{"formula": "the first intermediate in the aqueous cleavage of the Si-O bond of Si(OH)3-OZr(OH)3 (a cluster model of a silicate of Zr) by water (helped by H3PO4)", "case": "3 further explicit waters, etchant at 1 mol/L, associative path; at this point: adduct", "xc": "ωB97M-V/SMD//B3LYP-D4", "Si-O Wiberg bond order (bond to the leaving group)": 0.64, "IAO net charge q(Si) of the central atom [e]": 1.89, "IAO charge on the leaving O [e]": -0.85}
{"formula": "second intermediate in the aqueous cleavage of the Si-O bond of Si(OSi(OH)3)F2-OSi(OH)3 (a cluster model of SiO2) by HF", "case": "3 further explicit waters, etchant at 1 mol/L, associative path; at this point: adduct", "xc": "ωB97M-V/SMD//B3LYP-D4", "Si-O Wiberg bond order (bond to the leaving group)": 0.40, "IAO net charge q(Si) of the central atom [e]": 2.05, "IAO charge on the leaving O [e]": -0.87}
{"formula": "fourth intermediate in the aqueous cleavage of the Si-O bond of Si(OSiH3)2(NH2)-OSiH3 (a cluster model of silicon oxynitride) by HF", "case": "3 further explicit waters, etchant at 1 mol/L, associative path; at this point: adduct", "xc": "ωB97M-V/SMD//B3LYP-D4", "Si-O Wiberg bond order (bond to the leaving group)": 0.35, "IAO net charge q(Si) of the central atom [e]": 1.84, "IAO charge on the leaving O [e]": -0.83, "Si-F Wiberg bond order (new bond)": 0.51}
{"formula": "second intermediate in the aqueous cleavage of the Si-O bond of Si(OH)3-OCH3 (a cluster model of deposited SiO2) by water", "case": "3 further explicit waters, in pure water, associative path; at this point: adduct", "xc": "ωB97M-V/SMD//B3LYP-D4", "Si-O Wiberg bond order (bond to the leaving group)": 0.30, "IAO net charge q(Si) of the central atom [e]": 1.89, "IAO charge on the leaving O [e]": -0.57}
{"formula": "the first transition state in the aqueous cleavage of the Si-O bond of Si(OH)2-O in the ring Si(OH)2O(Si(OH)2O)2 (a cluster model of strained SiO2) by acid hydrolysis with H3O⁺", "case": "3 further explicit waters, etchant at 1 mol/L, associative path; at this point: Si-O forms", "xc": "ωB97M-V/SMD//B3LYP-D4", "Si-O Wiberg bond order (bond to the leaving group)": 0.65, "IAO net charge q(Si) of the central atom [e]": 1.92, "IAO charge on the leaving O [e]": -1.03, "Si-O WBO (bond being formed)": 0.22}
{"formula": "the second intermediate in the aqueous cleavage of the Si-O bond of SiH(OSiH3)2-OSiH3 (a cluster model of hydrogen silsesquioxane) by HF with H3O⁺", "case": "3 further explicit waters, etchant at 1 mol/L, its parts already together, associative path; at this point: adduct", "xc": "ωB97M-V/SMD//B3LYP-D4", "Si-O Wiberg bond order (bond to the leaving group)": 0.32, "IAO net charge q(Si) of the central atom [e]": 1.67, "IAO charge on the leaving O [e]": -0.85, "Si-F Wiberg bond order (new bond)": 0.51}
{"formula": "first intermediate in the aqueous cleavage of the Si-O bond of Si(OH)3-OAs(OH)2 (a cluster model of arsenic-doped oxide) by water (helped by H3PO4)", "case": "3 further explicit waters, etchant at 1 mol/L, associative path; at this point: adduct", "xc": "ωB97M-V/SMD//B3LYP-D4", "Si-O Wiberg bond order (bond to the leaving group)": 0.59, "IAO net charge q(Si) of the central atom [e]": 1.85, "IAO charge on the leaving O [e]": -0.96}
{"formula": "first transition state (TS1) along the pathway by which HF breaks the Si–O bond of Si(OSiH3)3-OH (a cluster representing SiO2) in water", "case": "3 further explicit waters, etchant at 1 mol/L, associative path; at this point: Si-F forms and 2 H transfers", "xc": "ωB97M-V/SMD//B3LYP-D4", "Si-O Wiberg bond order (bond to the leaving group)": 0.71, "IAO net charge q(Si) of the central atom [e]": 1.89, "IAO charge on the leaving O [e]": -0.88, "Si-F WBO (bond being formed)": 0.25}
{"formula": "first transition state (TS1) along the pathway by which HF breaks the Si–O bond of Si(OH)3-OSiF3 (a cluster representing SiO2) in water", "case": "3 further explicit waters, etchant at 1 mol/L, associative path; at this point: Si-F forms and 2 H transfers", "xc": "ωB97M-V/SMD//B3LYP-D4", "Si-O Wiberg bond order (bond to the leaving group)": 0.59, "IAO net charge q(Si) of the central atom [e]": 1.93, "IAO charge on the leaving O [e]": -1.02, "Si-F WBO (bond being formed)": 0.18}
{"formula": "sixth intermediate in the aqueous cleavage of the Si-O bond of Si(NH2)2(OH)-OSiH3 (a cluster model of silicon oxynitride) by water (helped by H3PO4)", "case": "3 further explicit waters, etchant at 1 mol/L, associative path; at this point: adduct", "xc": "ωB97M-V/SMD//B3LYP-D4", "Si-O Wiberg bond order (bond to the leaving group)": 0.60, "IAO net charge q(Si) of the central atom [e]": 1.79, "IAO charge on the leaving O [e]": -1.03}
{"formula": "second transition state in the aqueous cleavage of the Si-O bond of Si(OH)2-O in the ring Si(OH)2O(SiH2O)4 (a cluster model of SiO2) by H3PO4", "case": "3 further explicit waters, etchant at 1 mol/L, associative path; at this point: H transfer", "xc": "ωB97M-V/SMD//B3LYP-D4", "Si-O Wiberg bond order (bond to the leaving group)": 0.43, "IAO net charge q(Si) of the central atom [e]": 1.86, "IAO charge on the leaving O [e]": -0.90}
{"formula": "first transition state in the aqueous cleavage of the Si-O bond of Si(OH)2-O in the ring Si(OH)2O(SiH2O) (a cluster model of strained SiO2) by water", "case": "3 further explicit waters, in pure water, associative path; at this point: Si-O forms", "xc": "ωB97M-V/SMD//B3LYP-D4", "Si-O Wiberg bond order (bond to the leaving group)": 0.63, "IAO net charge q(Si) of the central atom [e]": 1.91, "IAO charge on the leaving O [e]": -1.02, "Si-O WBO (bond being formed)": 0.11}